compound & symmetry & case & method & remark & result \\
\hline
Cu (111), bare & - & reaction AlMe3 → C3H8Al* + H* (by C-H scission; AlMe3 = trimethylaluminium) at a full inhibitor layer of acetic acid (bound by AcOH → C2H3O2* + ½ H2; 6.7 per nm²), less one molecule per cell,, surface cell area 1.48 nm², p = 10 Pa & transition-state theory on r2SCAN+rVV10 & not checked against measurements; the inhibitors move aside, over an unknown barrier; with estimated vibrations & log10 of the prefactor of the reaction from the adsorbed state in s⁻¹ (250 °C) 12.9; log10 of the rate constant of the reaction from the adsorbed state in s⁻¹ (250 °C) -1.2 \\
low-density a-InGaZnO$_4$ model with ρ = 4.75 g·cm⁻³ & - & H atom (neighbours Ga at 1.53 Å (which has 3 O); nearest O at 2.40 and 2.64 Å) at interstitial H (charge -1; as H on metal; nearest metals Ga at 1.5 Å, In at 3.0 Å, Ga at 3.2 Å, Ga at 3.4 Å and Ga at 3.5 Å) & r2SCAN & such values missed their lab check, which had only other elements; a learned potential made the glass; usually not the lowest form at this charge & quadrupole coupling C_Q of ²H 0.077 MHz; field-gradient asymmetry η 0.04 \\
amorphous HfO2 with 6.7 OH per nm² & - & tetrakis(dimethylamido)hafnium adsorbed on a full inhibitor layer of aniline (bound by aniline + OH* → C6H6N* + H2O; 4.2 per nm²), 1.19 nm² cell & r2SCAN+rVV10 & not checked against measurements; one patch of a glass that a learned potential made & molecular adsorption energy (negative if bound) -0.72 eV \\
W (110), bare & - & reaction HfCl4 → HfCl3* + Cl* at a full inhibitor layer of HCOOH (bound by HCOOH → CHO2* + ½ H2; 7.4 per nm²), surface cell area 1.48 nm² & r2SCAN+rVV10 & the inhibitors move aside, over an unknown barrier & Bader charge of the reacting W atom at the transition state 0.10 e; Bader charge of the reacting Hf atom at the transition state 2.57 e; Bader charge of the reacting Cl atom at the transition state -0.68 e \\
Al4Ca & I4/mmm & stoichiometric crystal & r2SCAN + transition-state theory with r2SCAN vibrations & this method missed its lab check on diffusion in compounds; a lower path may exist & Arrhenius activation energy at 300 °C of the net-transport (not tracer) diffusivity of whole formula units (along c) 4.49 eV; log10 of the net-transport (not tracer) diffusivity of whole formula units in cm²/s at 100 °C (along c) -58.2; log10 of the net-transport (not tracer) diffusivity of whole formula units in cm²/s at 300 °C (along c) -37.2; log10 of the net-transport (not tracer) diffusivity of whole formula units in cm²/s at 400 °C (along c) -31.3; prefactor of the net-transport (not tracer) diffusivity of whole formula units (along c) 200 cm²/s; activation volume of the net-transport (not tracer) diffusivity of whole formula units (along c) 1.97 atomic volumes \\
Ge(100)-2×1 with the dangling bond of every dimer atom saturated by one H & - & etch step F2(g) → F (on a further Ge) + F (on the site's own Ge), with none of the surface's bonds parted (the first reaction of F2 near the Ge-Ge back bond of (*Ge)2GeF2; once the site has reacted with 1 HF), cell area 1.28 nm² & rev-vdW-DF2//r2SCAN+rVV10 & not checked against measurements & reaction energy (from the separated reactants to the product) -4.63 eV \\
Rh & Fm$\bar{3}$m & F interstitial, energetically preferred site, F with 4 neighboring Rh & r2SCAN & rough, from a coarse k-mesh & relaxation volume 14.8 Å³ \\
freestanding (101)-oriented ZrO$_2$ thin film 8 cation layers thick, cut from the ferroelectric orthorhombic Pca2_1 phase & - & polar direction [001], 1×2 periodicity, OH⁻/H⁺ adsorbed on the positive/negative surface, 1 of each ion per 74 Å² cell & r2SCAN+rVV10 & not checked against measurements & effective coordination number in cation layer 7 (counted from the polarization's positive face) 6.2; effective coordination number in cation layer 8 (counted from the polarization's positive face) 5.0 \\
sublimation Ga2(C7H10NO)2(Me)4(s) → Ga2(C7H10NO)2(Me)4(g) (C7H10NO has SMILES [O-]N=C1CC2CCC1C2) & - & molecular crystal, space group C2/c, Z = 2 in the primitive cell & PBE0-D4//rev-vdW-DF2 & the same calculation in rev-vdW-DF2 missed its lab check on differences between like compounds & static sublimation energy (no vibrations) 139.7 kJ/mol; sublimation enthalpy at 298 K (estimated as the static energy minus 2RT) 134.8 kJ/mol; D4 dispersion part of the static sublimation energy 151.0 kJ/mol \\
AlH(CH3) adsorbed on Al/Ir-terminated IrAl(110) & - & - & rev-vdW-DF2 & a bond is so stretched that an adsorbate may be little more than its pieces & net Bader charge on the adsorbate 1.10 e; work function change on adsorption (one adsorbate per 1.02 nm²) -0.47 eV; highest harmonic wavenumber of the adsorbate 3026 cm-1 \\
amorphous Ta$_2$O$_5$ surface bearing 4.7 OH groups per nm² & - & reaction O-H* + RuCp2 → O-Ru(C5H5)* + CpH (RuCp2 = bis(cyclopentadienyl)ruthenium), surface cell area 1.27 nm², p = 10 Pa & transition-state theory on optB88-vdW//r2SCAN+rVV10 & not checked against measurements; one patch of a glass that a learned potential made; the slab has a lower form & Arrhenius activation energy of desorption of the gaseous product (250 °C) 1.34 eV; log10 of the rate constant of desorption of the gaseous product in s⁻¹ (250 °C) 5.3 \\
clean (0001) face of Al$_2$O$_3$ in the alpha phase & - & surface O atom (bonded to Al, and to Si of the adsorbate; 2.1 Å above the adsorbate-free surface's top heavy atom) beside reacted SiI4 (split into I3Si (on Al and O) and I (on Al)), surface coverage 0.73 nm⁻² & r2SCAN on r2SCAN+rVV10 geometries & other products may be lower & Bader charge of O (ground state) -1.57 e; Bader charge of O (with the core hole, counting its charge) -0.90 e \\